InTi4N3 (space group P63/mmc); r2SCAN meta-GGA; rms Fermi velocity 2.51 10⁵ m/s
CaCuO2 (space group P4/mmm); r2SCAN meta-GGA; rms Fermi velocity 7.03 10⁵ m/s; difference between the maximum and minimum plasma frequencies (r2SCAN) 4.69 eV
Li5Al6H4 (space group R-3m); r2SCAN+rVV10; rms Fermi velocity 9.80 10⁵ m/s; resistivity–mean free path product 17.9 10⁻¹⁶ Ω m²; product of bulk resistivity and mean free path along the most favourable axis 12.0 10⁻¹⁶ Ω m²; ω_p (maximum over directions) 6.95 eV; plasma frequency anisotropy (ω_p,max − ω_p,min) 6.66 eV
Ba3Sr2Ge3 (space group Fmm2); r2SCAN meta-GGA; rms Fermi velocity 2.94 10⁵ m/s